At the PET-OMat-S (machine-learned potential) level, orthorhombic TiNiPt2Ga2 in No. 38 shows a Debye temperature Θ_D from the average sound velocity of 261.6 K.
At the PET-MAD-S 1.6 (machine-learned potential) level, orthorhombic BaSrMgZnN in No. 47 (1 + 1 superlattice) shows a Debye temperature Θ_D from the average sound velocity of 282.6 K.